Calculated properties

compound & space group & system & functional & remark & formation enthalpy [eV] \\
\hline
Al$_5$In$_3$PAs$_7$ & Pm & neutral As$_{In}$ (site 2 of 3), 32-atom supercell, referenced to the pure elements & DFT-LDA & doubtful: it includes the strain energy of another functional's geometry & 1.6 \\
TiCrAl6 & P4/mmm & neutral Ti vacancy, 32-atom cell, from the pure elements & r2SCAN meta-GGA & - & 2.7 \\